Within HSE06//r²SCAN+rVV10, the originally adsorbate-free (001) facet of anatase TiO$_2$ after an uptake of 0.8 HCl per nm² (1.28 nm^2 surface supercell) (remark: a rebuilt layer, which a real surface needn't reach; the starting surface has a lower form) is found to have a shift of the vacuum level from the unmodified surface (against the potential deep in the slab) of 0.57 eV.
Within r²SCAN+rVV10, TiO$_2$-terminated tetragonal SrTiO$_3$(001), initially bare, with 0.8 O per nm² each replaced by 2 Cl (1.21 nm^2 surface supercell) is found to have a shift of the vacuum level from the unmodified surface (against the potential deep in the slab) of 0.80 eV.
Within r²SCAN+rVV10, initially bare α-MoO3(010), after replacing 7.0 O per nm² by S (1.29 nm^2 surface supercell) (remark: the slab may be too thin) is found to have a shift of the vacuum level from the unmodified surface (against the potential deep in the slab) of -0.94 eV.
Within rev-vdW-DF2//r²SCAN+rVV10, a rearranged form of fluorinated α-Al2O3(1-102), with terminal F and bridging F, after replacing 0.8 O per nm² by 2 F each (1.22 nm^2 surface supercell) (remark: a rebuilt layer, which a real surface needn't reach) is found to have a shift of the vacuum level from the unmodified surface (against the potential deep in the slab) of 0.89 eV.
Within rev-vdW-DF2//r²SCAN+rVV10, 4H-SiC(0001), with one H on each top Si atom, after replacing 9.2 H per nm² by Br (0.98 nm² cell) (remark: a rebuilt layer, which a real surface needn't reach; on the hexagonally stacked one of this polytype's two terraces; r2SCAN+rVV10 missed its lab check on level shifts) is found to have a shift of the vacuum level from the unmodified surface (against the potential deep in the slab) of 0.24 eV.
Within RPBE//r²SCAN+rVV10, GaN(10$\bar{1}$0) terminated by one OH per top Ga and one H per top N, after OH→Br substitution of 4.1 per nm² (0.99 nm^2 surface supercell) is found to have a shift of the vacuum level from the unmodified surface (against the potential deep in the slab) of 0.75 eV.
Within r²SCAN+rVV10, Cl-covered buckled-dimer Si$_{0.5}$Ge$_{0.5}$(100)-p(2×2) (8.2 Cl per nm², starting from the bare surface) (1.23 nm^2 surface supercell) (remark: a rebuilt layer, which a real surface needn't reach; one random arrangement of the alloy; this method missed its lab check on level shifts) is found to have a shift of the vacuum level from the unmodified surface (against the potential deep in the slab) of 0.43 eV.
Within HSE06//r²SCAN+rVV10, diamond(100)-(2×1), with one H on each dimer atom, after replacing 11.9 H per nm² by Br (1.01 nm^2 surface supercell) (remark: a rebuilt layer, which a real surface needn't reach; r2SCAN+rVV10 missed its lab check on level shifts) is found to have a shift of the vacuum level from the unmodified surface (against the potential deep in the slab) of 2.11 eV.
Within RPBE//r²SCAN+rVV10, HBr/GaAs(110) (2.2 molecules nm⁻² adsorbed on the clean surface) (1.35 nm^2 surface supercell) (remark: r2SCAN+rVV10 missed its lab check on level shifts) is found to have a shift of the vacuum level from the unmodified surface (against the potential deep in the slab) of 0.64 eV.
Within rev-vdW-DF2//r²SCAN+rVV10, Ge(110), with one H on each top Ge atom, after adsorbing 0.7 HCl per nm² (1.36 nm² cell) (remark: a rebuilt layer, which a real surface needn't reach; r2SCAN+rVV10 missed its lab check on level shifts) is found to have a shift of the vacuum level from the unmodified surface (against the potential deep in the slab) of 0.25 eV.
the (110) surface of rutile SnO$_2$, bare before adsorption, with 14.0 H per square nanometre (1.29 nm^2 surface supercell) was studied in rev-vdW-DF2//r²SCAN+rVV10 (remark: a rebuilt layer, which a real surface needn't reach; electrons probably enter the slab's conduction band, so it's sensitive to the cell and method; sensitive to the slab's thickness), where its shift of the vacuum level from the unmodified surface (against the potential deep in the slab) equals -2.08 eV.
hydroxylated MgO(111), with 13.1 bridging OH per nm², after replacing 9.8 OH per nm² by F (0.92 nm² cell) was studied in rev-vdW-DF2//r²SCAN+rVV10, where its shift of the vacuum level from the unmodified surface (against the potential deep in the slab) equals 2.86 eV.
restructured fluorinated hexagonal La$_2$O$_3$(0001) bearing F, with 1.7 O per nm² each replaced by 2 F (1.20 nm^2 surface supercell) was studied in rev-vdW-DF2//r²SCAN+rVV10, where its shift of the vacuum level from the unmodified surface (against the potential deep in the slab) equals 0.31 eV.
α-quartz SiO2(10-10) with 7.6 vicinal silanols per nm², after replacing 2.3 OH per nm² by Cl (1.31 nm^2 surface supercell) was studied in HSE06//r²SCAN+rVV10, where its shift of the vacuum level from the unmodified surface (against the potential deep in the slab) equals -0.19 eV.